First-principles data

[r2SCAN+rVV10] a-HfO₂ (6.7 OH/nm²), surface O atom (bonded to 2 Hf; accepting an H bond from N; 1.3 Å below the adsorbate-free surface's top heavy atom) beside reacted Al(NMe2)3 (turned into C6H19AlN3 (with H from the slab, on Hf and O)), adsorbed at an areal density of 0.84/nm² (remark: one small patch, and a learned potential made the glass; other products may be lower): smallest bonded O–Hf distance = 2.00 angstrom, length of the longest oxygen–hafnium bond = 2.02 angstrom, H···A contact length of the accepted hydrogen bond (D = N) = 1.65 angstrom